{"compound": "Hf3NbGa2N2", "space_group": "P3m1", "method": "BEEF-vdW", "theoretical Eg [eV]": 0.00}
{"compound": "Ti2WPt", "space_group": "Fm-3m", "method": "r2SCAN", "theoretical Eg [eV]": 0.00}